| Formula | Space group | Case | Functional | Remark | Result |
|---|---|---|---|---|---|
| wurtzite BeO | P6₃mc, no. 186 | B_Be center, charge -1, atom: B with 3 O at 1.53 to 1.56 Å and 2 Be at 1.84 to 1.85 Å, part of the defect | PBEsol ΔSCF on r2SCAN geometries | such values missed their lab check, which had only other elements | B 1s binding energy minus that of boron substituting for beryllium in charge state +1 -4.49 eV |
| hydroxylated monoclinic HfO2(001), with 7.6 bridging OH per nm² | - | B atom (in B2H6; bonded to 4 H) of reacted B2H6 (rearranged), coverage 0.95 per nm² | r2SCAN ΔSCF on r2SCAN+rVV10 geometries | not checked against measurements; other products may be lower | ΔBE(B 1s) vs. B bonded to 4 H and B in B₂H₆(g) -3.20 eV; ΔBE_initial-state(B 1s) vs. B bonded to 4 H and B in B₂H₆(g) -1.21 eV; B 1s final-state shift vs. B with 4 H and one B as nearest neighbors in B₂H₆ vapor -1.99 eV |